compound	space group	functional	bulk modulus B [GPa]
MgNi2H4	Cmcm	GGA-PBEsol	123
NaNiAl$_4$As$_2$	R$\bar{3}$m, no. 166	r²SCAN	62
Ca$_2$FeNbO$_6$	R3, no. 146	r2SCAN+U	155
ScTi$_2$B$_6$	P6/mmm, no. 191	r²SCAN	236